Calculated properties

Compound & Space group & Method & Remark & Result \\
\hline
Ba₂CoZnO₂S₂ & P3m1 & CHGNet 0.3.0 (machine-learned potential) & without LO-TO splitting & highest-frequency Γ mode without LO–TO splitting 548 cm⁻¹ \\
YHfPt2 & P4/mmm & PET-OMAD-S (machine-learned potential) & - & Voigt–Reuss–Hill shear modulus 40.27 GPa; Young's modulus (Voigt–Reuss–Hill average) 109.8 GPa; elastic stiffness c11 188.0 GPa; elastic stiffness c12 109.5 GPa; elastic stiffness c13 104.4 GPa; elastic stiffness c33 192.4 GPa \\